Computed values

[DFT-HSE06] monoclinic InGaZnO4 (IGZO) in P2/m, no. 10, vacancy-W pair (Vac_In–W_In), Ga and Zn ordered in rows, charge +1, spin 1/2, on the In site with 6 O at a mean 2.19 Å and the In site with 6 O at a mean 2.19 Å, about C1 symmetry, nucleus: Zn with 5 O at 1.97 to 2.20 Å, 2.02 Å from the atom with the most spin (remark: the isotropic part lacks core polarization): ⁶⁷Zn principal hyperfine coupling constant (smallest in magnitude) = -13.9 MHz, middle ⁶⁷Zn A-tensor principal value (ordered by magnitude) = -19.5 MHz, largest-magnitude principal value of the ⁶⁷Zn hyperfine tensor = -20.0 MHz
[r²SCAN-D4//ωB97X-D3(BJ)] gaseous SiH2Et2, name: diethylsilane (remark: not checked against measurements): vertical IP = 9.73 eV, IE_ad = 9.02 eV